r²SCAN ΔSCF on r²SCAN+rVV10 geometries gives an Al atom (bonded to 3 Cl, and to O of the surface) of intact adsorbed AlCl3 on Si0.5Ge0.5(100), with OH on each dimer's Si and H on its Ge, on alternate sides of the row (coverage 0.82 per nm²) (remark: its lab check passed, but had no case like this; one random arrangement of the alloy; its calibration, in a metal, may not carry over) an Al 2p3/2 binding energy (referenced to the vacuum level of the adsorbate-free surface, calibrated to one measured line) of 79.94 eV.
RPBE ΔSCF on r²SCAN+rVV10 geometries predicts that an Al atom (bonded to H and 2 C) of intact adsorbed AlHMe2 on clean Ir(111) surface (θ = 0.98 nm⁻²) (remark: its lab check passed, but had no case like this; its calibration, in a metal, may not carry over; at best metastable, as a reacted form is lower; a charge-transfer final state, so the main line may lie higher) has a binding energy of the Al 2p3/2 photoemission line (zero at the Fermi level, calibrated using one measured line) of 73.24 eV.
PBEsol ΔSCF on r²SCAN+rVV10 geometries predicts that a surface Al atom (bonded to 5 O, and to S of the adsorbate; 1.6 Å below the adsorbate-free surface's top heavy atom) beside reacted H2S (split into SH (on Al) and H (on O)) on hydroxylated α-Al2O3(1-102), with 4.1 terminal OH and 4.1 bridging OH per nm² (coverage 0.82 per nm²) (remark: its lab check passed, but had no case like this; its calibration, in a metal, may not carry over; other products may be lower) has an Al 2p3/2 binding energy (referenced to the vacuum level of the adsorbate-free surface, calibrated to one measured line) of 78.89 eV.
HSE06 ΔSCF on r²SCAN+rVV10 geometries gives a surface Al atom (bonded to 3 N, and to F of the adsorbate; level with the adsorbate-free surface's top heavy atom; one of 4 alike) beside reacted MoF6 (split into F4Mo (on Al and N) and 2 × F (on Al)) on pristine AlN (10-10) facet (θ = 1.08 nm⁻²) (remark: its lab check passed, but had no case like this; its calibration, in a metal, may not carry over; other products may be lower) an Al 2p3/2 binding energy (referenced to the vacuum level of the adsorbate-free surface, calibrated to one measured line) of 78.01 eV.
r²SCAN ΔSCF on r²SCAN+rVV10 geometries predicts that an Al atom (in C3H8AlO2; bonded to 2 O, and to 2 O of the surface) of the adsorbed product of the step O-AlMe(OiPr)* + H2O → O-Al(OH)(OiPr)* + CH4 (earlier: AlMe2(OiPr) monomer binds at O-H and loses Me as CH4) on hydroxylated monoclinic HfO2(-111), with 2.3 terminal OH and 2.3 bridging OH per nm² (coverage 0.76 per nm²) (remark: its lab check passed, but had no case like this; its calibration, in a metal, may not carry over; the product may have lower forms) has an Al 2p3/2 binding energy (referenced to the vacuum level of the adsorbate-free surface, calibrated to one measured line) of 78.97 eV.
r²SCAN ΔSCF on r²SCAN+rVV10 geometries predicts that an Al atom (bonded to 3 C, and to N of the surface) of intact adsorbed AlEt3 on clean c-TaN(100) with a distorted structure (θ = 0.65 nm⁻²) (remark: its lab check passed, but had no case like this; the thin slab distorts; the surface is metastable, as it has a lower form; the slab is probably too thin, so it may be 0.4 eV off; its calibration, in a metal, may not carry over) has a binding energy of the Al 2p3/2 photoemission line (zero at the Fermi level, calibrated using one measured line) of 73.50 eV.
RPBE ΔSCF on r²SCAN+rVV10 geometries predicts that an Al atom (bonded to N, and to 3 Ru of the surface) of intact adsorbed AlH3(NMe3) on clean Ru(0001) surface (θ = 0.99 nm⁻²) (remark: its lab check passed, but had no case like this; its calibration, in a metal, may not carry over) has a binding energy of the Al 2p3/2 photoemission line (zero at the Fermi level, calibrated using one measured line) of 73.28 eV.
r²SCAN ΔSCF on r²SCAN+rVV10 geometries gives a surface Al atom (bonded to 7 Al, and to Cl and Ti of the adsorbate; 0.2 Å above the adsorbate-free surface's top heavy atom) beside the adsorbed product of the step TiCl4 → TiCl3* + Cl* on clean Al(111) surface (θ = 0.91 nm⁻²) (remark: its lab check passed, but had no case like this; the product may have lower forms) a binding energy of the Al 2p3/2 photoemission line (zero at the Fermi level, calibrated using one measured line) of 73.07 eV, an Al 2p3/2 binding energy shift relative to the substrate peak of 0.42 eV, an initial-state component of the Al 2p3/2 binding energy shift with respect to the substrate line of 0.46 eV and an Al 2p3/2 XPS shift due to final-state effects, measured from the substrate's own peak of -0.04 eV.